Q: What does CCSD(T)//ωB97X-D3(BJ) give for gaseous Zr(SH)2 (name: bis(sulfanyl)zirconium) (remark: not checked against measurements; a ground state's spin is unsure)?
A: The vertical IE is 7.11 eV, the adiabatic ionization potential is 6.80 eV, the vertical first electron affinity is 1.40 eV and the adiabatic electron affinity is 1.57 eV.

Q: What does PBE0-D3(BJ)//ωB97X-D3(BJ) give for gaseous YH3 (name: yttrium trihydride) (remark: not checked against measurements)?
A: The vertical IE is 9.22 eV, the adiabatic IP (cation undergoes rearrangement) is 7.31 eV, the vertical first electron affinity is 0.69 eV, the adiabatic electron affinity is 0.90 eV and the anion vertical detachment energy is 1.01 eV.

Q: What does ωB97M-V//ωB97X-D3(BJ) give for gaseous PdOCl (name: chlorooxopalladium) (remark: not checked against measurements; spin-contaminated)?
A: The vertical IE is 10.65 eV and the adiabatic ionization potential is 10.61 eV.

Q: What does CCSD(T)//ωB97X-D3(BJ) give for gaseous P(OMe)2 (name: dimethoxophosphorus) (remark: not checked against measurements)?
A: The vertical IE is 7.53 eV, the adiabatic ionization potential is 6.43 eV, the vertical first electron affinity is 0.30 eV, the adiabatic electron affinity is 0.60 eV and the anion vertical detachment energy is 0.83 eV.

Task: estimate the PBE0-D3(BJ)//ωB97X-D3(BJ) result for gaseous LuMe3 (name: trimethyllutetium) (remark: not checked against measurements).
Answer: vertical IE 8.25 eV, adiabatic ionization potential 7.83 eV, vertical first electron affinity 0.66 eV, adiabatic electron affinity 0.82 eV and anion vertical detachment energy 0.86 eV

Q: What does CCSD(T)//ωB97X-D3(BJ) give for gaseous SnBr4 (name: tin tetrabromide) (remark: not checked against measurements)?
A: The vertical IE is 11.00 eV, the adiabatic ionization potential is 10.35 eV, the vertical first electron affinity is 1.54 eV, the adiabatic electron affinity is 2.52 eV and the anion vertical detachment energy is 3.39 eV.

Q: What does ωB97M-V//ωB97X-D3(BJ) give for gaseous RuBr4 (name: ruthenium tetrabromide) (remark: not checked against measurements)?
A: The vertical IE is 9.30 eV, the adiabatic ionization potential is 9.27 eV and the vertical first electron affinity is 3.18 eV.

Task: estimate the B2GP-PLYP-D3(BJ)//ωB97X-D3(BJ) result for gaseous SeEtF (name: ethylfluoroselenium) (remark: not checked against measurements).
Answer: vertical IE 8.90 eV, adiabatic ionization potential 8.79 eV, adiabatic electron affinity 0.88 eV and anion vertical detachment energy 2.40 eV